Computed values

Al5GeO2N5 in #186
functional: DFT-r2SCAN
magnetic moment: 0.0 μB/atom

Sc6Ti2O13 in #8
functional: DFT-r2SCAN
magnetic moment: 0.0 μB/atom

Bi7Te10I in #156
functional: rev-vdW-DF2
magnetic moment: 0.0 μB/atom

PdSi12As6 in R-3
functional: DFT-r2SCAN
magnetic moment: 0.0 μB/atom

AcVO3 in #140
functional: DFT-r2SCAN
magnetic moment: 0.0 μB/atom

InSbS3 in P21/m
functional: r2SCAN+rVV10
magnetic moment: 0.0 μB/atom

AlNbO4 in #109
functional: DFT-r2SCAN
magnetic moment: 0.0 μB/atom

Ca2Pd6C in #225
functional: DFT-r2SCAN
magnetic moment: 0.0 μB/atom